First-principles data

| formula | space group | system | theory | remark | result |
|---|---|---|---|---|---|
| Mg5Zn3O8 | P3m1 | Li substituting for Mg (site 1 of 5), 1 out of 15 | r2SCAN | - | unit cell dimension a 3.465 angstrom; lattice parameter c 17.02 angstrom; average of the 5 shortest interatomic distances from the doping site 2.118 angstrom; change in cell volume per atom -0.321 % |
| Ca2O2Cl3 | C2/m | (010) surface, 10.0 Å film | HSE06 | doubtful: it includes the strain energy of another functional's geometry | specific surface energy 0.37 J m-2 |
| CaLaAsSe | R3m | - | PBEsol | - | formation energy -1.73 eV/atom |
| Sc2Ir3Rh3B4 | P2/m | Pt substituting for Rh (site 1 of 3), 1 in 6 | r2SCAN | - | energy of substitution 0.16 eV |
| Hf2InC | R3m | (11-20) surface, 9.8 Å film | HSE06 | doubtful: it includes the strain energy of another functional's geometry | specific surface energy 2.35 J m-2 |
| V6CuAg3 | Amm2 | - | r2SCAN | - | mean Ag–neighbor distance (14 nearest neighbors) 2.895 angstrom |
| InAl5As6 | C2 | (100) surface, 12.2 Å film | HSE06 | - | electron affinity (EA) 4.05 eV |
| HfZr5N5 | C2/m | (100) surface, 14.5 Å film | HSE06 | - | calculated band gap 0.00 eV |
| AuO | C2/c | - | LDA | - | calculated band gap 0.00 eV |
| YB6 (yttrium hexaboride) | Pm-3m | (110)-oriented surface, slab thickness = 8.6 Å | HISS | - | electronic density of states near the Fermi level (within about 0.2 eV) 0.204 states/eV per atom |
| BaMg3Ga2 | P-1 | - | r²SCAN+D3(BJ)-ATM | - | electronic density of states near the Fermi level (within about 0.4 eV) 0.441 states/eV per atom |
| LaFe2Si | R-3m | (11-20) surface, 4.0 Å film | optPBE-vdW | doubtful: it includes the strain energy of another functional's geometry | specific surface energy 1.62 J m-2 |